IrCl(CO)3* → Ir(CO)3* + Cl* on Ir(111) already carrying 3.9 × 10¹⁴ C2H5/cm², A = 1.03 nm² | rev-vdW-DF2 (remark: this method missed its lab check on clean surfaces' barriers; the saddle has no imaginary mode on a rigid slab) | transition-state energy referenced to the vapour-phase reactant -2.30 eV | ΔE_TS relative to the clean surface (gas-phase reference for both) 0.89 eV